Simulation summary

[DFT (r2SCAN)] Cu2 Hg1 Se1 Sn1 Te3 (Cm): lattice constant a = 8.712 angstrom, unit-cell edge length b = 8.720 angstrom, c lattice constant = 7.448 angstrom
[DFT (PBEsol)] MnGa12 (Im-3): lattice constant a = 7.456 angstrom, calculated density = 7.145 g cm⁻³, mean NN distance = 2.679 angstrom, shortest interatomic distance = 2.679 angstrom
[DFT (r2SCAN)] Cu5 Pd1 Y6 (Cmmm): lattice constant a = 4.899 angstrom, unit-cell edge length b = 14.71 angstrom, c lattice constant = 6.959 angstrom, calculated density = 6.340 g cm⁻³, mean NN distance = 2.979 angstrom, shortest interatomic distance = 2.971 angstrom
[DFT (r2SCAN)] Ba1 O6 Rh1 Ta1 (P312): lattice constant a = 5.275 angstrom, c lattice constant = 5.747 angstrom, calculated density = 6.202 g cm⁻³, mean NN distance = 2.045 angstrom, shortest interatomic distance = 1.959 angstrom
[DFT (r2SCAN)] platinum disulphide (Pnnm): lattice constant a = 5.334 angstrom, unit-cell edge length b = 5.511 angstrom, c lattice constant = 3.673 angstrom, calculated density = 7.973 g cm⁻³, mean NN distance = 2.392 angstrom, average bond length from Pt to its 6 closest atoms = 2.402 angstrom; vs measured: PtS2 (hexagonal, P-3m1): density 7.66 g/cm³ (powder)
[hybrid DFT (HSE06)] anatase titanium(IV) oxide, Pd_Ti, 1 out of 10: lattice constant a = 3.781 angstrom, c lattice constant = 9.518 angstrom, average distance from the dopant site to its 6 nearest neighbors = 1.968 angstrom, relative variation of the volume per atom = 0.367 %
[DFT (r2SCAN)] O6 Ru2 Sr1 (P-31m), Fe_Ru, 1 out of 6: lattice constant a = 5.157 angstrom, c lattice constant = 5.274 angstrom, average distance from the dopant site to its 6 nearest neighbors = 1.845 angstrom, relative variation of the volume per atom = -0.799 %
[DFT (PBEsol)] L12 PtNi3 (Pm-3m), Li substituting for Pt, 1 in 8: lattice constant a = 3.586 angstrom, average distance from the dopant site to its 12 nearest neighbors = 2.511 angstrom, relative variation of the volume per atom = -1.070 %
[DFT (r2SCAN)] As2 La1 O8 Sr1 (I-4), Pb_As (site 1 of 2), 1 out of 4: lattice constant a = 5.325 angstrom, c lattice constant = 12.00 angstrom, average distance from the dopant site to its 4 nearest neighbors = 2.056 angstrom, relative variation of the volume per atom = 4.280 %
[DFT (PBEsol)] As4 S3 Te3, P_Te (6-fold site) in a sheet, 1 out of 6: lattice constant a = 3.831 angstrom, unit-cell edge length b = 6.532 angstrom, vertical height h between the lowest and highest atoms = 6.638 angstrom, average distance from the dopant site to its 6 nearest neighbors = 2.692 angstrom, per-atom area change ΔA/A_0 = -0.883 %
[DFT (r2SCAN)] Al2 La3 (P4/mbm): lattice constant a = 8.146 angstrom, c lattice constant = 4.753 angstrom
[DFT (r2SCAN)] Ba5 Mg1 (C2/m): lattice constant a = 15.36 angstrom, unit-cell edge length b = 4.493 angstrom, c lattice constant = 10.96 angstrom, calculated density = 3.399 g cm⁻³, mean NN distance = 3.857 angstrom, β (conventional cell) = 113.3 degrees
[DFT (r2SCAN)] Mg2Ni3In3 (P63/mcm), Si substituting for In, 1 in 12: lattice constant a = 7.456 angstrom, c lattice constant = 5.499 angstrom, average distance from the dopant site to its 15 nearest neighbors = 2.989 angstrom, relative variation of the volume per atom = -0.750 %
[DFT (r2SCAN)] Co1 P1 Ta4 (I422): lattice constant a = 6.112 angstrom, c lattice constant = 4.930 angstrom
[DFT (r2SCAN)] Ti2Co3Ge (P63/mmc), As substituting for Ge, 1 in 6: lattice constant a = 4.818 angstrom, c lattice constant = 7.427 angstrom, average distance from the dopant site to its 6 nearest neighbors = 2.342 angstrom, relative variation of the volume per atom = -0.112 %
[DFT (r2SCAN)] Ga3 Ge1 Pd4 (R3), Li_Ga, 1 out of 12: lattice constant a = 6.960 angstrom, c lattice constant = 8.457 angstrom, average distance from the dopant site to its 13 nearest neighbors = 2.804 angstrom, relative variation of the volume per atom = -0.747 %
[DFT (r2SCAN)] Hf2TiPd4As4 (Pm), Te substituting for As (next to 2 Hf, 4 Pd and 1 Ti), 1 in 16: lattice constant a = 6.509 angstrom, unit-cell edge length b = 3.875 angstrom, c lattice constant = 7.689 angstrom, average distance from the dopant site to its 7 nearest neighbors = 2.798 angstrom, relative variation of the volume per atom = 1.002 %
[DFT (r2SCAN)] K2NiF4-type Ca2SiO4 (I4/mmm), Ti substituting for Ca, 1 in 10: lattice constant a = 3.549 angstrom, c lattice constant = 11.65 angstrom, average distance from the dopant site to its 9 nearest neighbors = 2.476 angstrom, relative variation of the volume per atom = -0.932 %
[DFT (r2SCAN)] Ga4Al2P3Sb3 (Cm), Ge substituting for Al (next to 2 P and 2 Sb), 1 in 6: lattice constant a = 13.49 angstrom, unit-cell edge length b = 4.120 angstrom, c lattice constant = 11.66 angstrom, average distance from the dopant site to its 4 nearest neighbors = 2.608 angstrom, relative variation of the volume per atom = 0.460 %
[DFT (r2SCAN)] Au1 Ba2 Sb1 (P4/mmm), Ca_Ba, 1 out of 16: lattice constant a = 5.779 angstrom, c lattice constant = 4.176 angstrom, average distance from the dopant site to its 8 nearest neighbors = 3.379 angstrom, relative variation of the volume per atom = -1.597 %
[DFT (r2SCAN)] ScHf2NbCo8 (R3m), Rh substituting for Co (site 2 of 4), 1 in 24: lattice constant a = 4.783 angstrom, c lattice constant = 23.63 angstrom, average distance from the dopant site to its 6 nearest neighbors = 2.491 angstrom, relative variation of the volume per atom = 1.039 %
[hybrid DFT (HSE06)] hafnium(IV) oxide (P4_2/nmc), Fe_Hf, with 12.5% iron: lattice constant a = 3.574 angstrom, c lattice constant = 5.142 angstrom, average distance from the dopant site to its 4 nearest neighbors = 1.848 angstrom, relative variation of the volume per atom = -0.974 %
[DFT (r2SCAN)] Ga4 Ir1 Zn1 (I4/mcm): lattice constant a = 6.321 angstrom, c lattice constant = 9.865 angstrom
[DFT (PBEsol)] Ba2 O6 Sn1 Ti1 (Pmm2), H_O (site 2 of 5), with 4.17% hydrogen: lattice constant a = 4.066 angstrom, unit-cell edge length b = 8.090 angstrom, c lattice constant = 4.065 angstrom, average distance from the dopant site to its 2 nearest neighbors = 2.121 angstrom, relative variation of the volume per atom = 0.039 %